At the PBEsol + Landauer transport level, the W-decorated (001) Σ5 twist GB in BCC Mo (substituted for Mo, areal solute concentration 1.01 atoms/nm²) (remark: the same calculation in r2SCAN missed its lab check on pure metals' clean boundaries; the solute hardly binds there; the solute's site lies off the boundary plane; may not be converged) shows a solute-induced increase in specific grain boundary resistance of 0.010 fΩ m², an ASR (area-specific resistance) of 1.08 fΩ m², an average electron reflection coefficient of 57.8 % and a Landauer conductance per unit area of 0.5373 ×10¹⁵ S/m².